Computed values

crystal & space group & theory & nearest-neighbour bond length d(B–O) [Å] & nearest-neighbour bond length d(Ca–O) [Å] \\
\hline
calciborite (CaB$_2$O$_4$) & Pccn, #56 & DFT (r2SCAN) & 1.36 & 2.30 \\